First-principles data

Compound, Space group, Case, Functional, Remark, Result
TlSe-type In0.5Ga0.5Te, -, "Ni-on-In substitution (Ni(In)), site fraction 1/8", PBEsol+DMFT, -, largest lasting moment of a d shell in the paramagnet 0.992 μB; largest instantaneous moment of a d shell 1.032 μB
TiCuGeSi(100), P4/nmm, 3.6 Å slab, r2SCAN+rVV10, -, work function 4.10 eV
Rb2AgCl7(010), C2/m, 10.3 Å slab, GGA-PBEsol, -, surface energy 0.12 J/m²
GeSeTe, Pmm2, -, DFT-LDA, -, bulk modulus 37 GPa
YScSb2, -, "(001) film, about 8 Å thick ({110} on the underlying cubic axes), with P for the outermost Sb", GGA-PBEsol, -, ionization energy 3.56 eV
ordered GaP0.875As0.125, Fmm2, "neutral P interstitial (P(i)), 32-atom supercell, elemental reference states", DFT-LDA, doubtful: it includes the strain energy of another functional's geometry, formation energy 3.17 eV
KGaPo2(101), I4/mcm, 5.5 Å slab, WC, -, ionization energy 4.08 eV
Co2AgSn4(10-11), R-3m, 7.1 Å slab, HISS, doubtful: it includes the strain energy of another functional's geometry, surface energy 1.04 J/m²